Simulation summary

[r2SCAN] PbPd3Mn2 in P4/nmm, tetragonal: magnetic moment per atom = 0.00 μB/atom
[r2SCAN] Nb3BaO6 in P63/mcm, hexagonal: magnetic moment per atom = 0.00 μB/atom
[r2SCAN] PaAlBr6Cl2 in P1, triclinic: magnetic moment per atom = 0.00 μB/atom
[r2SCAN+U] Ni3Zn2O8 in R-3m, rhombohedral: magnetic moment per atom = 0.00 μB/atom
[r2SCAN+rVV10] BiCu2Sr2Ba5 in Cmc21, orthorhombic (remark: the magnetic order is undecided): magnetic moment per atom = 0.11 μB/atom
[r2SCAN+U] TiGdSiO5 in P-1, triclinic: magnetic moment per atom = 0.00 μB/atom
[r2SCAN] AlReTi2 in Pmma, orthorhombic: magnetic moment per atom = 0.00 μB/atom
[r2SCAN] BaGe2 in P4332, cubic: magnetic moment per atom = 0.00 μB/atom
[r2SCAN] cubic perovskite HgCsF3: magnetic moment per atom = 0.00 μB/atom
[r2SCAN+rVV10] PbBa3O in Imma, orthorhombic: magnetic moment per atom = 0.00 μB/atom
[r2SCAN+rVV10] Be2GeSiP4 in I-42m, tetragonal: magnetic moment per atom = 0.00 μB/atom
[r2SCAN+rVV10] chalcostibite CuSbS2: magnetic moment per atom = 0.00 μB/atom
[r2SCAN] Zn3AsTe2 in Cc, monoclinic: magnetic moment per atom = 0.00 μB/atom
[r2SCAN] Rh5AsP2 in I4/mmm, tetragonal: magnetic moment per atom = 0.00 μB/atom
[r2SCAN+rVV10] KLa(O2)2 in C2/m: magnetic moment per atom = 0.00 μB/atom
[r2SCAN] InHgAuPt3 in C2/m, monoclinic: magnetic moment per atom = 0.00 μB/atom
[r2SCAN] Ca2Mg3CdP4 in P-3m1: magnetic moment per atom = 0.00 μB/atom
[r2SCAN+U] Mg4CuO5 in I4/m, tetragonal: magnetic moment per atom = 0.00 μB/atom
[r2SCAN] VBi2O5 in I4mm, tetragonal: magnetic moment per atom = 0.00 μB/atom
[HSEsol] In2Zn13Mg13Te14Se14 in R3, rhombohedral: magnetic moment per atom = 0.00 μB/atom
[r2SCAN+rVV10] Y2CTe in R-3m, rhombohedral: magnetic moment per atom = 0.00 μB/atom
[r2SCAN] AlMnB in Cmcm, orthorhombic: magnetic moment per atom = 0.00 μB/atom
[r2SCAN+rVV10] Hf3TiGe7TcF32 in Cm, monoclinic (remark: the magnetic order is undecided): magnetic moment per atom = 0.11 μB/atom
[r2SCAN] AgNb2O6 in P21/c: magnetic moment per atom = 0.00 μB/atom
[HSEsol] Cu2BaO4 in Imma, orthorhombic: magnetic moment per atom = 0.00 μB/atom
[r2SCAN] TiK2O3 in Cmcm, orthorhombic: magnetic moment per atom = 0.00 μB/atom
[r2SCAN] Li6Ba8Mg2NF23 in Pmmn: magnetic moment per atom = 0.00 μB/atom
[r2SCAN] AlCu3LiSbO6 in C2, monoclinic: magnetic moment per atom = 0.00 μB/atom
[r2SCAN+rVV10] BiY2RbTe2 in P-3m1, trigonal: magnetic moment per atom = 0.00 μB/atom
[r2SCAN] LiRbO2 in P21/c, monoclinic: magnetic moment per atom = 0.00 μB/atom
[HSE06+D3] GeSi8C9 in P3m1, trigonal: magnetic moment per atom = 0.00 μB/atom
[r2SCAN+rVV10] Cd3AsI3 in Cmc21, orthorhombic: magnetic moment per atom = 0.00 μB/atom